Pd₇Ta [Fm-3m]; DFT-LDA (remark: doubtful: it includes the strain energy of another functional's geometry); formation energy -0.26 eV/atom
Au₃CuIn₂ [P3m1]; optB86b-vdW (remark: doubtful: it includes the strain energy of another functional's geometry); formation energy 0.02 eV/atom
Fe₃Mn₄Ni [Fmmm]; r2SCAN meta-GGA (remark: doubtful: it includes the strain energy of another functional's geometry); formation energy 0.22 eV/atom
CoCuNb₅V [Pmm2]; PET-OMat-S (machine-learned potential); formation energy 0.05 eV/atom
FeI3 [R-3]; HSE06 hybrid DFT (remark: doubtful: it includes the strain energy of another functional's geometry); formation energy -0.51 eV/atom
CuHg₂ScSe₄ [Cm]; DFT-LDA (remark: doubtful: it includes the strain energy of another functional's geometry); formation energy -0.53 eV/atom
Ge₂NiPd [P4mm]; HSE06 hybrid DFT (remark: doubtful: it includes the strain energy of another functional's geometry); formation energy -0.34 eV/atom
Ba₄Hf₃Se₁₀ [I4/mmm]; DFT (PBEsol); formation energy -1.67 eV/atom
As₄CSi₂ [Aea2]; DFT-LDA (remark: doubtful: it includes the strain energy of another functional's geometry); formation energy 0.59 eV/atom
Ni₃Ta₄ [P6/mmm]; RPA@r2SCAN; formation energy -0.19 eV/atom
CuIn₆Ni₂Pd [Pm]; SevenNet-0 (machine-learned potential); formation energy -0.20 eV/atom
B₆NbW₂ [R-3m]; rMS-RPBEl; formation energy -0.29 eV/atom
RuSiTa [Pnma]; GAM; formation energy -1.00 eV/atom
ordered Hf₀.₅Ti₀.₅Pd₂ [Pmma]; OFR2 (remark: doubtful: it includes the strain energy of another functional's geometry); formation energy -0.72 eV/atom
CInN₂Ti₄ [P-6m2]; SCAN (remark: doubtful: it includes the strain energy of another functional's geometry); formation energy -1.29 eV/atom
KPZn [P-6m2]; r2SCAN meta-GGA; formation energy -0.58 eV/atom
AgOsSc₂ [P4/mmm]; DFT (PBEsol); formation energy -0.44 eV/atom
SiY₂Zn [P4/mmm]; TM (remark: doubtful: it includes the strain energy of another functional's geometry); formation energy -0.53 eV/atom
Co₃MnPd [Imm2]; RPA@PBEsol (remark: doubtful: it includes the strain energy of another functional's geometry); formation energy 0.11 eV/atom
V5In4 [I4/mmm]; PET-OMat-S (machine-learned potential); formation energy 0.26 eV/atom
Ru3Si2B2 [Cmmm]; DFT-LDA (remark: doubtful: it includes the strain energy of another functional's geometry); formation energy -0.27 eV/atom
GaN₄ScY₂ [C2]; DFT (PBEsol); formation energy -1.39 eV/atom
CuW₅ [C2/m]; r2SCAN meta-GGA; formation energy 0.42 eV/atom
AlMg₂Zn [Amm2]; SOGGA; formation energy -0.01 eV/atom